Relaxed structures from a DFT study of Bi on Al's site in Ga7AlAs8 (F-43m)

They can include metastable forms and reference structures, such as a clean host or a free molecule. Learned potentials proposed many of the starting structures, and made any amorphous part.

A periodic cell (Al3As32BiGa28, charge +2), relaxed in r2SCAN:
64
Lattice="0 11.3396 0 -11.3396 0 0 0 0 11.3396" pbc="T T T"
Ga -8.521 2.817 0.007
Ga -0.001 11.335 -0.001
As -7.096 1.406 1.409
As -1.409 1.42 1.409
As -9.928 4.242 1.411
As -4.25 4.252 1.4
As -7.085 7.087 1.4
As -1.388 7.114 1.386
As -9.916 9.927 1.409
As -4.222 9.949 1.387
Ga -8.509 0 2.828
Ga -2.822 0.012 2.822
Ga -11.336 2.829 2.827
Ga -5.627 2.786 2.783
Ga -2.761 5.626 2.761
Ga -8.547 5.708 2.787
Ga -11.324 8.512 2.821
Ga -5.71 8.575 2.76
As -7.22 4.114 4.143
As -4.072 7.264 4.069
As -9.931 1.406 4.242
As -4.25 1.402 4.25
As -7.085 9.934 4.25
As -1.386 9.949 4.221
As -1.401 4.252 4.251
As -9.933 7.086 4.251
Ga -2.786 2.786 5.628
Bi -5.63 5.704 5.63
Ga -8.548 8.549 5.629
Al -11.335 0.001 5.678
Ga -5.667 0 5.666
Ga -8.557 2.78 5.732
Ga -11.336 5.67 5.668
Ga -2.762 8.574 5.707
As -7.096 1.386 7.094
As -1.409 1.406 7.094
As -9.95 4.24 7.096
As -1.402 7.087 7.084
As -9.929 9.927 7.093
As -4.249 9.934 7.084
As -4.144 4.113 7.221
As -7.222 7.189 7.221
Ga -2.828 0 8.509
Ga -0.008 2.816 8.519
Ga -2.786 5.706 8.547
Ga -11.335 8.508 8.508
Ga -5.629 8.549 8.546
Ga -8.518 11.327 8.519
Ga -5.734 2.778 8.556
Ga -8.558 5.602 8.558
As -9.928 1.407 9.927
As -4.244 1.406 9.931
As -7.096 4.24 9.95
As -1.409 4.242 9.93
As -9.932 7.092 9.931
As -4.251 7.085 9.93
As -7.092 9.926 9.929
As -1.41 9.925 9.915
Al -5.68 0.001 11.335
Ga -2.827 2.828 11.335
Al -11.334 5.655 11.336
Ga -5.668 5.67 11.334
Ga -8.509 8.509 11.334
Ga -2.824 8.512 11.322

A periodic cell (Al3As32BiGa28), relaxed in r2SCAN:
64
Lattice="0 11.3396 0 -11.3396 0 0 0 0 11.3396" pbc="T T T"
Al -0.032 5.657 0.018
Ga -2.835 8.5 0.002
Al -5.68 11.304 0.019
As -7.105 1.382 1.357
As -1.423 1.407 1.408
As -9.954 4.231 1.355
As -4.247 4.243 1.386
As -7.093 7.087 1.384
As -1.431 7.08 1.423
As -9.931 9.915 1.408
As -4.256 9.903 1.422
Ga -5.659 2.763 2.729
Ga -8.574 5.677 2.727
Ga -8.513 0.003 2.812
Ga -11.332 2.822 2.812
Ga -2.836 5.642 2.826
Ga -5.693 8.499 2.824
Ga -0.011 8.502 2.825
Ga -2.836 11.326 2.824
As -7.273 4.064 3.943
As -9.971 1.364 4.238
As -4.245 1.423 4.233
As -1.397 4.244 4.236
As -9.915 7.088 4.232
As -4.223 7.113 4.212
As -7.091 9.937 4.237
As -1.435 9.903 4.243
Ga -8.539 2.795 5.603
Ga -2.744 2.766 5.644
Ga -8.573 8.591 5.643
Ga -5.663 0.008 5.653
Ga -11.33 5.673 5.655
Ga -2.836 8.499 5.682
Al -0.03 11.303 5.666
Bi -5.821 5.516 5.806
As -7.072 1.443 7.056
As -1.374 1.381 7.087
As -9.892 4.263 7.054
As -1.401 7.087 7.085
As -4.249 9.935 7.082
As -9.953 9.962 7.089
As -3.958 4.063 7.26
As -7.274 7.38 7.26
Ga -8.497 0.025 8.479
Ga -2.824 0.003 8.502
Ga -11.31 2.839 8.476
Ga -5.619 2.794 8.523
Ga -8.541 5.716 8.521
Ga -11.332 8.511 8.504
Ga -2.746 5.673 8.565
Ga -5.661 8.59 8.563
As -9.92 1.417 9.906
As -1.368 4.229 9.941
As -7.069 4.268 9.874
As -4.244 7.091 9.904
As -1.421 9.915 9.922
As -7.105 9.966 9.94
As -4.254 1.363 9.956
As -9.97 7.082 9.957
Ga 0.001 -0.001 11.328
Ga -8.492 2.843 11.292
Ga -2.828 2.821 11.316
Ga -5.664 5.67 11.315
Ga -8.515 8.511 11.317

A periodic cell (Al3As32BiGa28, charge +1, atomic moments summing to 0.5 μB), relaxed in r2SCAN:
64
Lattice="0 11.3396 0 -11.3396 0 0 0 0 11.3396" pbc="T T T"
Al -5.679 0 0.005
Al -0.007 5.661 0.005
As -7.098 1.406 1.395
As -1.413 1.422 1.412
As -9.936 4.243 1.392
As -4.247 4.251 1.398
As -7.086 7.092 1.398
As -1.398 7.105 1.397
As -9.919 9.925 1.413
As -4.235 9.945 1.393
Ga -8.509 0.007 2.828
Ga -2.826 0.005 2.824
Ga -11.329 2.829 2.827
Ga -5.639 2.783 2.772
Ga -2.782 5.64 2.78
Ga -8.555 5.697 2.769
Ga -11.332 8.51 2.827
Ga -5.695 8.558 2.779
As -7.236 4.103 4.069
As -4.095 7.243 4.093
As -4.248 1.411 4.247
As -1.4 4.251 4.245
As -9.925 7.087 4.25
As -7.086 9.937 4.247
As -1.395 9.944 4.232
As -9.941 1.397 4.25
Ga -2.774 2.783 5.638
Ga -8.562 8.572 5.64
Ga -5.667 0.005 5.667
Al -0.007 -0.001 5.677
Ga -8.542 2.796 5.685
Ga -11.334 5.671 5.667
Bi -5.68 5.676 5.682
Ga -2.78 8.556 5.692
As -7.087 1.415 7.084
As -1.396 1.406 7.096
As -9.923 4.253 7.084
As -1.401 7.093 7.085
As -4.247 9.936 7.084
As -9.939 9.951 7.096
As -4.072 4.101 7.235
As -7.249 7.279 7.247
Ga -8.507 0.007 8.506
Ga -2.829 0.008 8.507
Ga -11.332 2.833 8.506
Ga -5.688 2.795 8.541
Ga -8.548 5.65 8.546
Ga -11.33 8.511 8.508
Ga -2.772 5.697 8.552
Ga -5.641 8.571 8.559
As -9.924 1.415 9.922
As -4.252 1.397 9.939
As -1.394 4.244 9.934
As -7.087 4.252 9.923
As -9.946 7.087 9.944
As -4.25 7.089 9.925
As -7.096 9.948 9.938
As -1.415 9.924 9.917
Ga 0 -0.001 11.337
Ga -8.508 2.832 11.331
Ga -2.828 2.829 11.327
Ga -5.668 5.671 11.331
Ga -8.51 8.511 11.329
Ga -2.829 8.511 11.332

A periodic cell (Al3As32BiGa28), relaxed in r2SCAN with forces of up to 0.26 eV/Å left:
64
Lattice="0 11.3396 0 -11.3396 0 0 0 0 11.3396" pbc="T T T"
Al -0.003 5.668 0.016
Ga -2.822 8.508 0
Al -5.664 11.326 0.015
As -7.087 1.394 1.375
As -1.408 1.418 1.417
As -9.935 4.246 1.378
As -4.237 4.252 1.401
As -7.08 7.094 1.398
As -1.401 7.093 1.414
As -9.916 9.925 1.417
As -4.236 9.928 1.413
Ga -8.5 0.012 2.827
Ga -2.822 0.003 2.833
Ga -11.319 2.832 2.828
Ga -5.652 2.78 2.758
Ga -8.546 5.68 2.76
Ga -2.803 5.663 2.814
Ga -11.328 8.507 2.834
Ga -5.67 8.526 2.813
As -7.249 4.08 3.997
As -4.122 7.211 4.129
As -4.238 1.426 4.247
As -1.391 4.252 4.248
As -9.903 7.092 4.25
As -7.079 9.941 4.247
As -1.402 9.927 4.247
As -9.945 1.387 4.255
Ga -8.52 2.811 5.641
Ga -5.657 0.011 5.664
Ga -2.751 2.78 5.662
Bi -5.729 5.603 5.74
Ga -11.321 5.675 5.666
Ga -2.805 8.528 5.675
Ga -8.549 8.582 5.661
Al -0.003 11.325 5.673
As -7.064 1.442 7.075
As -1.365 1.393 7.094
As -9.889 4.266 7.075
As -1.392 7.095 7.088
As -4.238 9.941 7.087
As -9.936 9.965 7.096
As -3.985 4.082 7.26
As -7.25 7.345 7.26
Ga -8.487 0.023 8.495
Ga -2.818 0.012 8.507
Ga -11.31 2.845 8.495
Ga -5.628 2.813 8.529
Ga -8.518 5.7 8.532
Ga -11.319 8.513 8.508
Ga -2.749 5.681 8.562
Ga -5.651 8.582 8.559
As -9.911 1.423 9.919
As -1.365 4.246 9.947
As -7.064 4.265 9.901
As -4.239 7.094 9.915
As -1.408 9.924 9.924
As -7.086 9.966 9.946
As -4.245 1.386 9.955
As -9.945 7.086 9.954
Ga -11.33 0.004 11.337
Ga -8.488 2.845 11.32
Ga -2.818 2.834 11.329
Ga -5.656 5.675 11.331
Ga -8.501 8.515 11.328

A periodic cell (Al7As64BiGa56, charge +2), relaxed in r2SCAN:
128
Lattice="-11.3396 0 11.3396 0 11.3396 11.3396 -11.3396 11.3396 0" pbc="T T T"
Ga -2.837 2.836 0.012
Ga -5.668 5.667 0.024
Ga -8.499 8.499 0.012
As -1.415 1.414 1.416
As -4.25 4.25 1.427
As -7.086 7.085 1.427
As -9.922 9.92 1.416
Ga -2.838 0.011 2.838
Ga -0.012 2.837 2.837
Ga -11.327 8.5 2.839
Ga -5.661 8.501 2.838
Ga -8.502 11.325 2.838
As -12.741 9.938 4.238
As -9.94 12.739 4.239
As -4.252 1.426 4.252
As -7.085 4.255 4.254
As -1.427 4.25 4.25
As -9.913 7.087 4.254
As -4.256 7.083 4.256
As -7.089 9.912 4.252
Ga -5.67 0.023 5.669
Ga -11.317 5.669 5.671
Al -5.67 5.667 5.67
Ga -0.023 5.668 5.668
Ga -8.503 8.502 5.68
Ga -2.838 8.501 5.661
Ga -14.115 8.563 5.719
Al -11.34 11.338 5.681
Ga -5.671 11.314 5.671
Ga -8.565 14.113 5.718
Ga -14.177 14.176 5.678
As -7.087 1.427 7.087
As -9.913 4.252 7.089
As -4.254 4.254 7.085
As -12.735 7.086 7.091
As -7.084 7.084 7.083
As -1.427 7.086 7.086
As -15.59 9.946 7.089
As -9.923 9.923 7.087
As -4.252 9.912 7.089
As -7.088 12.733 7.088
As -12.756 12.756 7.085
As -9.947 15.589 7.088
Ga -8.5 0.011 8.5
Ga -11.325 2.836 8.503
Ga -8.503 5.68 8.502
Ga -11.327 8.517 8.517
Ga -5.68 8.502 8.503
Ga -0.012 8.499 8.499
Ga -8.518 11.328 8.517
Ga -2.838 11.325 8.502
Ga -14.163 11.355 8.517
Ga -17.001 14.177 8.502
Ga -11.354 14.161 8.517
Ga -14.178 17 8.502
Ga -14.115 5.715 8.565
Ga -16.957 8.563 8.564
Ga -5.719 14.113 8.565
Ga -8.565 16.957 8.565
As -9.923 1.413 9.924
As -12.739 4.236 9.939
As -7.089 4.252 9.912
As -15.589 7.087 9.946
As -9.925 7.085 9.924
As -4.254 7.087 9.912
As -18.441 9.937 9.937
As -12.756 9.925 9.924
As -7.088 9.924 9.922
As -1.416 9.92 9.923
As -4.24 12.738 9.94
As -15.596 12.756 9.923
As -9.926 12.755 9.925
As -12.759 15.592 9.921
As -7.088 15.589 9.947
As -9.938 18.44 9.938
Ga -8.502 2.837 11.325
Al -11.34 5.68 11.341
Ga -5.671 5.67 11.316
Ga -8.518 8.517 11.324
Ga -2.839 8.5 11.327
Al -16.997 11.335 11.338
Ga -11.342 11.34 11.341
Al -5.682 11.337 11.34
Ga -14.164 14.162 11.326
Al -11.338 16.994 11.337
Ga -11.339 22.676 11.339
Ga -14.163 8.518 11.354
Ga -8.518 14.162 11.354
As -9.938 4.237 12.74
As -7.091 7.088 12.734
As -4.239 9.937 12.742
As -18.443 12.736 12.735
As -15.593 15.59 12.733
As -12.737 18.44 12.737
As -12.757 7.086 12.756
As -15.593 9.922 12.759
As -9.925 9.925 12.755
As -12.756 12.756 12.755
As -7.086 12.756 12.755
As -9.923 15.592 12.758
Ga -8.563 5.717 14.116
Ga -5.72 8.561 14.115
Ga -16.962 14.109 14.11
Ga -14.112 16.96 14.11
Ga -14.177 5.678 14.177
Ga -11.356 8.518 14.162
Ga -14.164 11.328 14.163
Ga -8.518 11.355 14.162
Ga -11.327 14.162 14.164
Ga -5.679 14.176 14.177
Ga -8.503 17 14.177
As -18.563 15.447 15.451
As -15.451 18.562 15.452
As -9.947 7.088 15.588
As -12.76 9.923 15.593
As -7.089 9.946 15.588
As -15.594 12.734 15.593
As -9.925 12.756 15.595
As -12.735 15.59 15.593
Ga -8.564 8.562 16.957
Al -11.338 11.335 16.997
Ga -14.111 14.109 16.962
Ga -8.502 14.177 17
Bi -17.015 17.008 17.013
As -9.936 9.936 18.442
As -12.735 12.735 18.443
As -15.452 15.449 18.563
As -18.571 18.57 18.571

A periodic cell (Al7As64BiGa56, charge +1, atomic moments summing to 0.5 μB), relaxed in r2SCAN:
128
Lattice="-11.3396 0 11.3396 0 11.3396 11.3396 -11.3396 11.3396 0" pbc="T T T"
Ga -2.834 2.838 0.007
Ga -5.668 5.67 0.013
Ga -8.502 8.506 0.008
As -1.417 1.417 1.416
As -4.25 4.253 1.423
As -7.085 7.089 1.422
As -9.924 9.924 1.417
Ga -2.837 0.01 2.835
Ga -0.008 2.838 2.833
Ga -11.331 8.504 2.837
Ga -8.502 11.334 2.834
As -1.424 4.253 4.249
As -12.733 9.948 4.241
As -7.087 9.917 4.25
As -9.948 12.734 4.241
As -4.253 1.426 4.252
As -7.085 4.256 4.253
As -9.915 7.088 4.252
As -4.254 7.086 4.254
Ga -5.669 0.015 5.669
Ga -2.836 2.838 5.675
Ga -11.324 5.669 5.669
Al -5.669 5.671 5.668
Ga -0.014 5.67 5.668
Ga -8.503 8.505 5.676
Ga -14.117 8.56 5.691
Al -11.339 11.34 5.679
Ga -5.668 11.325 5.668
Ga -8.559 14.119 5.69
As -7.087 1.425 7.086
As -9.915 4.252 7.088
As -4.254 4.256 7.084
As -12.745 7.087 7.086
As -7.084 7.085 7.083
As -1.423 7.09 7.085
As -15.592 9.933 7.085
As -9.921 9.924 7.088
As -4.25 9.917 7.087
As -7.085 12.747 7.085
As -12.756 12.758 7.085
As -9.932 15.593 7.084
Ga -8.503 0.01 8.502
Ga -11.332 2.838 8.503
Ga -5.663 2.837 8.502
Ga -8.504 5.678 8.503
Ga -2.836 5.665 8.501
Ga -11.331 8.511 8.508
Ga -5.677 8.505 8.502
Ga -0.009 8.507 8.502
Ga -14.168 11.348 8.508
Ga -8.509 11.334 8.508
Ga -2.835 11.334 8.502
Ga -11.346 14.17 8.508
Ga -14.118 5.693 8.558
Ga -16.985 8.563 8.561
Ga -5.69 14.119 8.558
Ga -8.56 16.988 8.56
As -9.922 1.419 9.921
As -12.733 4.245 9.945
As -7.088 4.253 9.914
As -15.591 7.087 9.932
As -9.923 7.09 9.922
As -4.253 7.088 9.914
As -18.437 9.95 9.946
As -12.755 9.924 9.921
As -7.089 9.924 9.921
As -1.418 9.925 9.923
As -4.242 12.734 9.947
As -15.592 12.757 9.92
As -9.922 12.758 9.921
As -12.756 15.593 9.919
As -7.085 15.593 9.932
As -9.948 18.439 9.946
Ga -11.339 0.003 11.338
Ga -8.504 2.838 11.331
Al -11.338 5.68 11.338
Ga -5.67 5.669 11.324
Ga -14.167 8.511 11.345
Ga -8.509 8.511 11.331
Ga -2.838 8.504 11.33
Al -16.998 11.341 11.339
Ga -11.338 11.341 11.337
Al -5.68 11.34 11.338
Ga -14.167 14.168 11.329
Ga -8.508 14.17 11.345
Al -11.34 16.999 11.339
As -9.946 4.245 12.732
As -7.086 7.087 12.744
As -4.242 9.948 12.732
As -18.435 12.735 12.73
As -15.591 15.592 12.742
As -12.734 18.437 12.732
As -12.753 7.09 12.753
As -15.588 9.924 12.754
As -9.922 9.924 12.755
As -12.754 12.756 12.754
As -7.087 12.757 12.755
As -9.92 15.592 12.755
Ga -8.559 5.694 14.117
Ga -5.692 8.56 14.116
Ga -16.983 14.12 14.118
Ga -14.119 16.985 14.119
Ga -14.174 5.679 14.173
Ga -17 8.506 14.174
Ga -11.345 8.511 14.167
Ga -14.167 11.333 14.167
Ga -8.509 11.347 14.168
Ga -11.329 14.168 14.166
Ga -5.676 14.177 14.174
Ga -8.502 17.004 14.174
As -18.591 15.427 15.424
As -15.426 18.594 15.425
As -9.932 7.086 15.591
As -12.755 9.924 15.588
As -7.085 9.933 15.592
As -15.591 12.745 15.59
As -9.921 12.757 15.591
As -12.743 15.592 15.59
Ga -14.174 8.506 17
Ga -8.562 8.563 16.984
Al -11.34 11.341 16.997
Ga -14.119 14.12 16.983
Ga -8.503 14.177 17.002
Bi -17.01 17.015 17.008
As -9.946 9.949 18.436
As -12.732 12.736 18.434
As -15.426 15.428 18.589
As -18.597 18.6 18.596

A periodic cell (Al7As64BiGa56), relaxed in r2SCAN:
128
Lattice="-11.3396 0 11.3396 0 11.3396 11.3396 -11.3396 11.3396 0" pbc="T T T"
Ga 0 0.002 0
As -1.419 1.419 1.417
As -4.252 4.256 1.416
As -7.085 7.089 1.417
As -9.923 9.924 1.419
Ga -2.836 0.001 2.834
Ga -5.67 2.839 2.835
Ga -11.338 8.506 2.837
Ga -8.503 11.338 2.834
As -9.918 7.087 4.25
As -4.249 7.089 4.249
As -7.084 9.921 4.249
As -12.729 9.951 4.249
As -9.949 12.731 4.246
As -4.252 1.42 4.252
As -7.081 4.257 4.254
As -1.416 4.255 4.251
Ga -5.668 0.003 5.669
Ga -8.5 2.838 5.665
Ga -2.835 2.839 5.67
Ga -11.334 5.671 5.666
Al -5.668 5.678 5.667
Ga -14.125 8.549 5.665
Ga -8.503 8.507 5.67
Al -11.344 11.346 5.672
Ga -8.551 14.124 5.673
As -7.085 1.418 7.085
As -9.92 4.254 7.084
As -4.255 4.259 7.079
As -12.753 7.088 7.083
As -7.086 7.088 7.085
As -1.416 7.089 7.085
As -15.595 9.916 7.083
As -9.924 9.925 7.08
As -4.25 9.921 7.084
As -7.088 12.749 7.087
As -12.76 12.759 7.086
As -9.923 15.594 7.088
Ga -8.506 0.004 8.505
Ga -11.336 2.838 8.505
Ga -5.665 2.838 8.499
Ga -14.134 5.675 8.541
Ga -8.502 5.673 8.503
Ga -2.833 5.666 8.501
Ga -11.333 8.508 8.5
Ga -5.67 8.506 8.503
Ga -14.174 11.339 8.5
Ga -8.504 11.331 8.504
Ga -2.835 11.339 8.503
Ga -5.674 14.131 8.546
Ga -11.344 14.176 8.503
Ga -17.015 8.557 8.558
Ga -8.566 17.014 8.567
As -9.923 1.419 9.922
As -12.731 4.254 9.945
As -7.084 4.253 9.919
As -15.591 7.091 9.921
As -9.917 7.092 9.918
As -4.25 7.086 9.918
As -12.751 9.925 9.917
As -7.082 9.923 9.924
As -1.42 9.924 9.922
As -4.248 12.734 9.946
As -15.586 12.76 9.914
As -9.916 12.761 9.916
As -12.753 15.596 9.921
As -7.089 15.594 9.923
As -18.429 9.959 9.955
As -9.957 18.439 9.957
Ga -14.173 2.838 11.34
Ga -8.505 2.838 11.335
Ga -17.008 5.674 11.339
Al -11.338 5.685 11.335
Ga -5.667 5.671 11.334
Ga -19.843 8.511 11.343
Ga -14.17 8.51 11.337
Ga -8.499 8.506 11.337
Ga -2.838 8.506 11.338
Ga -11.333 11.344 11.333
Al -5.675 11.346 11.341
Al -17.002 11.353 11.335
Ga -14.168 14.175 11.329
Ga -8.503 14.176 11.344
Al -11.344 17.014 11.341
As -9.948 4.255 12.728
As -15.59 9.928 12.746
As -4.251 9.951 12.729
As -18.432 12.733 12.729
As -15.587 15.591 12.749
As -12.73 18.437 12.729
As -12.753 7.094 12.754
As -7.081 7.086 12.756
As -9.918 9.925 12.752
As -12.75 12.759 12.751
As -7.087 12.759 12.76
As -9.922 15.597 12.75
Ga -8.54 5.67 14.134
Ga -5.662 8.545 14.13
Ga -16.997 14.122 14.121
Ga -14.114 17.002 14.115
Ga -11.34 2.838 14.171
Ga -14.17 5.676 14.171
Ga -17.001 8.509 14.168
Ga -11.335 8.509 14.172
Ga -14.165 11.332 14.165
Ga -8.499 11.338 14.175
Ga -11.327 14.175 14.167
Ga -8.502 17.006 14.172
As -18.591 15.395 15.417
As -15.387 18.594 15.397
As -9.918 7.089 15.592
As -12.747 9.926 15.589
As -7.082 9.915 15.596
As -15.584 12.747 15.583
As -9.913 12.759 15.587
As -12.747 15.59 15.585
Ga -11.338 5.673 17.008
Ga -14.168 8.508 17.002
Ga -8.554 8.554 17.018
Ga -17.006 11.338 17.005
Al -11.338 11.352 17.001
Ga -14.125 14.127 16.995
Bi -17.023 17.036 17.01
As -9.955 9.959 18.427
As -12.732 12.736 18.43
As -15.422 15.411 18.583
As -18.635 18.616 18.643
Ga -11.342 8.511 19.843

A periodic cell (Al3As32BiGa28, charge +2), relaxed in HSE06 with forces of up to 0.15 eV/Å left:
64
Lattice="0 11.3396 0 -11.3396 0 0 0 0 11.3396" pbc="T T T"
Ga -8.517 2.818 0.008
Ga -0.001 11.336 0.001
As -7.091 1.403 1.408
As -1.412 1.423 1.41
As -9.932 4.245 1.407
As -4.25 4.252 1.404
As -7.083 7.085 1.403
As -1.389 7.105 1.389
As -9.913 9.925 1.411
As -4.231 9.947 1.388
Ga -8.508 0.001 2.83
Ga -2.821 0.008 2.821
Ga -11.334 2.828 2.829
Ga -5.629 2.788 2.785
Ga -2.769 5.628 2.768
Ga -8.548 5.707 2.785
Ga -11.327 8.514 2.821
Ga -5.708 8.568 2.766
As -4.101 7.236 4.101
As -9.928 1.408 4.248
As -4.248 1.405 4.247
As -7.203 4.134 4.156
As -1.404 4.252 4.249
As -9.931 7.087 4.247
As -7.083 9.931 4.25
As -1.389 9.947 4.231
Ga -2.787 2.787 5.628
Bi -5.643 5.692 5.644
Ga -8.549 8.549 5.627
Al -11.332 0.002 5.677
Ga -5.666 0.001 5.664
Ga -8.552 2.784 5.73
Ga -11.336 5.669 5.665
Ga -2.768 8.568 5.708
As -7.092 1.391 7.093
As -1.409 1.404 7.09
As -9.946 4.243 7.092
As -1.404 7.084 7.082
As -9.931 9.926 7.092
As -4.252 9.932 7.081
As -4.155 4.133 7.203
As -7.204 7.181 7.202
Ga -2.831 0 8.507
Ga -0.008 2.818 8.515
Ga -2.786 5.707 8.548
Ga -11.337 8.506 8.507
Ga -5.629 8.549 8.547
Ga -8.517 11.329 8.516
Ga -5.73 2.784 8.552
Ga -8.552 5.606 8.552
As -9.926 1.41 9.927
As -4.247 1.407 9.926
As -7.093 4.243 9.946
As -1.407 4.244 9.931
As -9.927 7.089 9.926
As -4.249 7.087 9.93
As -7.092 9.927 9.93
As -1.411 9.926 9.914
Al -5.677 0.002 11.332
Ga -2.831 2.828 11.333
Al -11.333 5.66 11.332
Ga -5.666 5.669 11.335
Ga -8.508 8.506 11.334
Ga -2.822 8.513 11.327

A periodic cell (Al3As32BiGa28, charge +1, net moment 1 μB), relaxed in HSE06 with forces of up to 0.10 eV/Å left:
64
Lattice="0 11.3396 0 -11.3396 0 0 0 0 11.3396" pbc="T T T"
Al -0.004 5.664 0.002
Al -5.677 11.338 0.002
As -7.094 1.403 1.392
As -1.414 1.419 1.412
As -9.939 4.247 1.392
As -4.247 4.253 1.4
As -7.086 7.093 1.401
As -1.398 7.099 1.396
As -9.919 9.926 1.413
As -4.241 9.943 1.395
Ga -8.51 0.008 2.827
Ga -2.827 0.003 2.826
Ga -11.332 2.829 2.826
Ga -5.642 2.786 2.771
Ga -2.786 5.644 2.784
Ga -8.553 5.696 2.772
Ga -11.336 8.512 2.826
Ga -5.693 8.554 2.784
As -7.233 4.105 4.079
As -4.113 7.225 4.112
As -9.943 1.397 4.249
As -4.247 1.416 4.246
As -1.402 4.253 4.245
As -9.923 7.093 4.246
As -7.087 9.937 4.245
As -1.395 9.944 4.24
Ga -2.773 2.786 5.641
Ga -8.556 8.569 5.642
Ga -5.665 0.005 5.663
Al -0.004 -0.001 5.676
Ga -8.546 2.793 5.684
Ga -11.333 5.675 5.663
Bi -5.682 5.664 5.676
Ga -2.786 8.554 5.691
As -7.081 1.417 7.081
As -1.394 1.403 7.093
As -9.923 4.257 7.081
As -1.403 7.092 7.083
As -9.94 9.947 7.093
As -4.247 9.937 7.084
As -4.08 4.106 7.232
As -7.239 7.266 7.239
Ga -8.506 0.009 8.502
Ga -2.828 0.007 8.508
Ga -11.331 2.834 8.504
Ga -5.685 2.793 8.545
Ga -8.548 5.653 8.547
Ga -11.334 8.511 8.508
Ga -2.772 5.696 8.552
Ga -5.644 8.57 8.556
As -9.921 1.419 9.921
As -4.25 1.396 9.941
As -1.392 4.245 9.937
As -7.083 4.257 9.921
As -9.945 7.09 9.942
As -4.248 7.091 9.921
As -7.096 9.95 9.938
As -1.414 9.926 9.919
Ga -11.338 0.001 11.337
Ga -8.506 2.835 11.331
Ga -2.828 2.829 11.329
Ga -5.666 5.675 11.332
Ga -8.51 8.512 11.33
Ga -2.828 8.512 11.334

A periodic cell (Al3As32BiGa28), relaxed in HSE06 with forces of up to 0.13 eV/Å left:
64
Lattice="0 11.3396 0 -11.3396 0 0 0 0 11.3396" pbc="T T T"
Al -0.033 5.656 0.019
Al -5.678 11.303 0.019
As -7.098 1.385 1.361
As -1.42 1.401 1.409
As -9.951 4.236 1.363
As -4.248 4.242 1.38
As -7.094 7.09 1.383
As -1.438 7.078 1.422
As -9.932 9.915 1.407
As -4.258 9.899 1.424
Ga -5.656 2.77 2.736
Ga -8.568 5.681 2.736
Ga -8.518 0.008 2.81
Ga -11.329 2.818 2.812
Ga -2.84 5.636 2.825
Ga -5.698 8.496 2.827
Ga -0.011 8.497 2.824
Ga -2.838 11.324 2.826
As -7.258 4.078 3.963
As -9.968 1.368 4.248
As -4.249 1.419 4.235
As -1.395 4.242 4.234
As -9.915 7.09 4.236
As -4.229 7.104 4.215
As -7.094 9.942 4.232
As -1.437 9.896 4.245
Ga -8.535 2.802 5.611
Ga -2.749 2.768 5.643
Ga -8.565 8.588 5.644
Ga -5.668 0.008 5.655
Ga -11.326 5.668 5.654
Ga -2.842 8.495 5.685
Al -0.034 11.304 5.664
Bi -5.811 5.525 5.801
As -7.074 1.444 7.058
As -1.375 1.385 7.088
As -9.891 4.263 7.06
As -1.393 7.089 7.079
As -4.247 9.941 7.081
As -9.953 9.961 7.085
As -3.976 4.075 7.246
As -7.26 7.358 7.247
Ga -8.491 0.019 8.478
Ga -2.826 0.007 8.506
Ga -11.314 2.844 8.48
Ga -5.627 2.8 8.52
Ga -8.535 5.709 8.523
Ga -11.329 8.51 8.505
Ga -2.751 5.681 8.552
Ga -5.656 8.585 8.553
As -9.915 1.419 9.899
As -1.378 4.238 9.937
As -7.072 4.262 9.879
As -4.248 7.088 9.904
As -1.419 9.917 9.92
As -7.098 9.959 9.938
As -4.261 1.37 9.955
As -9.969 7.073 9.954
Ga -11.334 0.001 11.324
Ga -8.493 2.842 11.299
Ga -2.824 2.817 11.316
Ga -5.669 5.67 11.314
Ga -8.519 8.509 11.315
Ga -2.837 8.499 11.337

A periodic cell (Al3As32BiGa28, charge +2), relaxed in DD-RSH-CAM:
64
Lattice="0 11.3396 0 -11.3396 0 0 0 0 11.3396" pbc="T T T"
Ga -8.517 2.818 0.008
Ga -0.001 11.335 0.001
As -7.089 1.402 1.406
As -1.412 1.423 1.41
As -9.934 4.247 1.405
As -4.251 4.253 1.404
As -7.082 7.085 1.403
As -1.385 7.105 1.385
As -9.913 9.925 1.41
As -4.231 9.95 1.384
Ga -8.508 0 2.83
Ga -2.822 0.01 2.822
Ga -11.336 2.828 2.829
Ga -5.628 2.787 2.785
Ga -2.765 5.627 2.765
Ga -8.549 5.708 2.785
Ga -11.325 8.513 2.822
Ga -5.709 8.571 2.763
As -4.095 7.242 4.094
As -9.931 1.405 4.25
As -4.249 1.406 4.248
As -7.206 4.13 4.153
As -1.404 4.253 4.25
As -9.93 7.086 4.248
As -1.385 9.951 4.231
As -7.082 9.931 4.25
Ga -2.786 2.787 5.626
Bi -5.641 5.694 5.642
Ga -8.55 8.55 5.626
Al -11.333 0.001 5.679
Ga -5.666 0.001 5.664
Ga -8.555 2.781 5.732
Ga -11.336 5.67 5.665
Ga -2.765 8.571 5.709
As -7.092 1.389 7.092
As -1.407 1.402 7.088
As -9.947 4.244 7.092
As -1.404 7.084 7.081
As -9.933 9.928 7.09
As -4.252 9.932 7.08
As -4.153 4.129 7.207
As -7.207 7.183 7.206
Ga -0.007 2.817 8.516
Ga -2.785 5.708 8.549
Ga -11.338 8.505 8.507
Ga -5.628 8.55 8.548
Ga -8.518 11.329 8.517
Ga -2.831 11.338 8.506
Ga -5.732 2.781 8.555
Ga -8.555 5.603 8.554
As -9.927 1.41 9.927
As -4.249 1.404 9.93
As -7.093 4.243 9.947
As -1.405 4.246 9.932
As -9.931 7.087 9.93
As -4.25 7.086 9.93
As -7.09 9.929 9.931
As -1.411 9.926 9.914
Al -5.679 0.001 11.332
Ga -2.831 2.829 11.334
Al -11.334 5.658 11.333
Ga -5.666 5.67 11.335
Ga -8.508 8.505 11.335
Ga -2.823 8.512 11.324
